DFT results

Pd7Se4(100) surface (P21212) by r2SCAN -> surface energy 0.92 J/m²
3R-S2Ta(0001) surface by r2SCAN+rVV10 -> surface energy 0.19 J/m²
O2Po(110) surface (Fm-3m) by r2SCAN+rVV10 -> surface energy 0.81 J/m²
kappa-phase CoHf9Mo4(10-11) surface, without spin polarization by r2SCAN -> surface energy 2.31 J/m²
BiInSe(001) surface (Pnma) by r2SCAN+rVV10 -> surface energy 0.45 J/m²
CoMn8(110) surface (I4/mmm) by r2SCAN -> surface energy 1.77 J/m²
Al2InP3(010) surface (Imm2) by r2SCAN -> surface energy 0.90 J/m²
scheelite-type CaMoO4(112) surface (I41/a) by r2SCAN -> surface energy 0.63 J/m²